scalar-relativistic r²SCAN run on single gas-phase pair of neutral Al and Tc atoms, minimum-energy electronic state among those found finished: highest occupied one-electron energy level at an internuclear separation of 0.5 Å = -5.15 eV, highest occupied one-electron energy level at an internuclear separation of 0.6 Å = -4.56 eV, highest occupied one-electron energy level at an internuclear separation of 0.7 Å = -4.80 eV, highest occupied one-electron energy level at an internuclear separation of 0.8 Å = -4.16 eV, highest occupied one-electron energy level at an internuclear separation of 0.9 Å = -4.54 eV, highest occupied one-electron energy level at an internuclear separation of 1 Å = -4.25 eV
scalar-relativistic r²SCAN run on an isolated pair of neutral Mo and Ag atoms, lowest electronic state found finished: highest occupied one-electron energy level at an internuclear separation of 1.3 Å = -3.87 eV, highest occupied one-electron energy level at an internuclear separation of 1.4 Å = -3.72 eV, highest occupied one-electron energy level at an internuclear separation of 1.5 Å = -4.24 eV, highest occupied one-electron energy level at an internuclear separation of 1.6 Å = -4.19 eV, highest occupied one-electron energy level at an internuclear separation of 1.8 Å = -4.19 eV, highest occupied one-electron energy level at an internuclear separation of 2 Å = -4.31 eV
scalar-relativistic r²SCAN run on an isolated pair of neutral Na and Tc atoms, lowest electronic state found finished: highest occupied one-electron energy level at an internuclear separation of 0.2 Å = -3.45 eV, highest occupied one-electron energy level at an internuclear separation of 0.25 Å = -2.40 eV, highest occupied one-electron energy level at an internuclear separation of 0.3 Å = -3.02 eV, highest occupied one-electron energy level at an internuclear separation of 0.35 Å = -3.17 eV, highest occupied one-electron energy level at an internuclear separation of 0.4 Å = -3.08 eV, highest occupied one-electron energy level at an internuclear separation of 0.45 Å = -4.29 eV
scalar-relativistic r²SCAN run on single gas-phase pair of neutral Be and Ca atoms, minimum-energy electronic state among those found finished: highest occupied one-electron energy level at an internuclear separation of 0.3 Å = -3.44 eV, highest occupied one-electron energy level at an internuclear separation of 0.35 Å = -2.33 eV, highest occupied one-electron energy level at an internuclear separation of 0.4 Å = -2.40 eV, highest occupied one-electron energy level at an internuclear separation of 0.45 Å = -3.57 eV, highest occupied one-electron energy level at an internuclear separation of 0.5 Å = -3.47 eV, highest occupied one-electron energy level at an internuclear separation of 0.6 Å = -4.09 eV
scalar-relativistic r²SCAN run on single gas-phase pair of neutral K and In atoms, minimum-energy electronic state among those found finished: highest occupied one-electron energy level at an internuclear separation of 0.25 Å = -3.64 eV, highest occupied one-electron energy level at an internuclear separation of 0.3 Å = -3.32 eV, highest occupied one-electron energy level at an internuclear separation of 0.35 Å = -5.85 eV, highest occupied one-electron energy level at an internuclear separation of 0.4 Å = -2.53 eV, highest occupied one-electron energy level at an internuclear separation of 0.45 Å = -2.27 eV, highest occupied one-electron energy level at an internuclear separation of 0.5 Å = -3.25 eV
scalar-relativistic r²SCAN run on single gas-phase pair of neutral Ag and Sn atoms, minimum-energy electronic state among those found finished: highest occupied one-electron energy level at an internuclear separation of 1.4 Å = -5.08 eV, highest occupied one-electron energy level at an internuclear separation of 1.5 Å = -4.89 eV, highest occupied one-electron energy level at an internuclear separation of 1.6 Å = -4.75 eV, highest occupied one-electron energy level at an internuclear separation of 1.8 Å = -4.42 eV, highest occupied one-electron energy level at an internuclear separation of 2 Å = -4.31 eV, highest occupied one-electron energy level at an internuclear separation of 2.2 Å = -4.26 eV
scalar-relativistic r²SCAN run on an isolated pair of neutral Si and Fe atoms, lowest electronic state found finished: highest occupied one-electron energy level at an internuclear separation of 1.1 Å = -3.12 eV, highest occupied one-electron energy level at an internuclear separation of 1.2 Å = -3.88 eV, highest occupied one-electron energy level at an internuclear separation of 1.3 Å = -4.15 eV, highest occupied one-electron energy level at an internuclear separation of 1.4 Å = -3.96 eV, highest occupied one-electron energy level at an internuclear separation of 1.5 Å = -3.83 eV, highest occupied one-electron energy level at an internuclear separation of 1.6 Å = -3.88 eV
scalar-relativistic r²SCAN run on single gas-phase pair of neutral Ne and Cs atoms, minimum-energy electronic state among those found finished: highest occupied one-electron energy level at an internuclear separation of 3.25 Å = -2.26 eV
scalar-relativistic r²SCAN run on single gas-phase pair of neutral Zn and Y atoms, minimum-energy electronic state among those found finished: highest occupied one-electron energy level at an internuclear separation of 2 Å = -3.60 eV, highest occupied one-electron energy level at an internuclear separation of 2.2 Å = -3.65 eV, highest occupied one-electron energy level at an internuclear separation of 2.4 Å = -3.52 eV, highest occupied one-electron energy level at an internuclear separation of 2.6 Å = -3.34 eV, highest occupied one-electron energy level at an internuclear separation of 2.8 Å = -3.61 eV
scalar-relativistic r²SCAN run on an isolated pair of neutral Fe and Lu atoms, lowest electronic state found finished: highest occupied one-electron energy level at an internuclear separation of 0.7 Å = -2.57 eV, highest occupied one-electron energy level at an internuclear separation of 0.8 Å = -2.69 eV, highest occupied one-electron energy level at an internuclear separation of 0.9 Å = -2.82 eV, highest occupied one-electron energy level at an internuclear separation of 1 Å = -2.87 eV, highest occupied one-electron energy level at an internuclear separation of 1.1 Å = -2.92 eV, highest occupied one-electron energy level at an internuclear separation of 1.2 Å = -3.02 eV
scalar-relativistic r²SCAN run on single gas-phase pair of neutral Be and Y atoms, minimum-energy electronic state among those found finished: highest occupied one-electron energy level at an internuclear separation of 1.4 Å = -4.15 eV, highest occupied one-electron energy level at an internuclear separation of 1.5 Å = -4.03 eV, highest occupied one-electron energy level at an internuclear separation of 1.6 Å = -3.76 eV, highest occupied one-electron energy level at an internuclear separation of 1.8 Å = -3.11 eV, highest occupied one-electron energy level at an internuclear separation of 2 Å = -3.52 eV, highest occupied one-electron energy level at an internuclear separation of 2.2 Å = -3.65 eV
scalar-relativistic r²SCAN run on single gas-phase pair of neutral Mg and Ni atoms, minimum-energy electronic state among those found finished: highest occupied one-electron energy level at an internuclear separation of 1.6 Å = -3.09 eV, highest occupied one-electron energy level at an internuclear separation of 1.8 Å = -3.82 eV, highest occupied one-electron energy level at an internuclear separation of 2 Å = -3.94 eV, highest occupied one-electron energy level at an internuclear separation of 2.2 Å = -4.05 eV